Calculated properties

| compound | case | functional | remark | surface-normal component of the infrared intensity per cell [km/mol] |
|---|---|---|---|---|
| Si (001) (2×1 phase, H-capped elsewhere) | band of the umbrella of SiH3 bonded to Ge (mixed with the umbrella of SiH3 bonded to Si; one mode per cell) at the reacting site after the step Si2H6(g) → SiH3* + SiH3* (at the two atoms of one dimer (bare Si and bare Ge)), cell area 2.4 nm² | DFT-PBEsol | not checked against measurements; the product may have lower forms | 17 |